DFT results

1. Al2Pt (Fm-3m), vacancy-assisted indium migration, substitutional on the Al site, paired with V_Al: PBEsol on r²SCAN geometries (remark: not checked against measurements; activation energies built on it missed their lab check) migration barrier in all three dimensions 0.93 eV, peak energy of the highest impurity–vacancy exchange step, measured from the most strongly bound impurity–vacancy pair 0.69 eV
2. Ag, aluminum–vacancy pair moving on the silver sublattice, path: the lowest for long-range travel: r²SCAN migration energy 0.51 eV
3. Ti2CN (I4_1/amd), diffusion of interstitial nickel, ordered alloy: RPBE on r²SCAN geometries (remark: not checked against measurements) diffusion barrier along [100] 1.21 eV, migration barrier in all three dimensions 1.40 eV, solution energy at the highest saddle point, relative to bulk Ni 6.31 eV
4. ZrSi2 (Cmcm), diffusion of interstitial iron, lattice parameters ordered b > a > c: PBEsol on r²SCAN geometries (remark: not checked against measurements) migration energy in the (010) plane 4.01 eV, E_m (3D), upper bound 5.35 eV, solution energy at the highest saddle point, relative to bulk Fe 2.84 eV
5. Ni, tungsten–vacancy pair moving on the nickel sublattice, path: the lowest for long-range travel: RPBE migration energy 1.31 eV
6. Zr (P6_3/mmc), vacancy-assisted hafnium migration, substitutional on the Zr site, paired with V_Zr: PBEsol on r²SCAN geometries (remark: not checked against measurements) migration energy in the (001) plane 0.73 eV, E_m (3D), upper bound 0.85 eV, peak energy of the highest impurity–vacancy exchange step, measured from the most strongly bound impurity–vacancy pair 0.73 eV, solute–vacancy binding enthalpy at 0 K (positive when the pair is bound) 0.01 eV
7. diffusion of the pair of substitutional As and a vacancy on Si sites along the (114)[1-10] symmetric tilt grain boundary in C11b MoSi2: RPBE (remark: not checked against measurements) diffusion barrier along [1-10] 2.17 eV, diffusion barrier along [22-1] 3.08 eV, minimum migration barrier over directions, relative to the bulk value 1.34 eV, migration barrier in the easiest direction minus the bulk's, plus the segregation energy -0.95 eV
8. AlTi2C (P6_3/mmc), diffusion of interstitial iron: r²SCAN (remark: not checked against measurements) migration energy in the (001) plane 0.32 eV, E_m (3D), upper bound 5.16 eV, solution energy at the highest saddle point, relative to bulk Fe 1.72 eV
9. BN (F-43m), Fe migration by the interstitial mechanism, path: the lowest for long-range travel, charge 0: PBEsol (remark: not checked against measurements) migration energy 1.14 eV
10. TiC (Fm-3m), diffusion of interstitial lithium: r²SCAN (remark: not checked against measurements) migration barrier in all three dimensions 1.56 eV, solution energy at the highest saddle point, relative to bulk Li 5.32 eV
11. Os (P6_3/mmc), vacancy-assisted magnesium migration, substitutional on the Os site, paired with V_Os: r²SCAN (remark: not checked against measurements) migration energy in the (001) plane 3.21 eV, E_m (3D), upper bound 3.31 eV, peak energy of the highest impurity–vacancy exchange step, measured from the most strongly bound impurity–vacancy pair 1.03 eV, solute–vacancy binding enthalpy at 0 K (positive when the pair is bound) 0.39 eV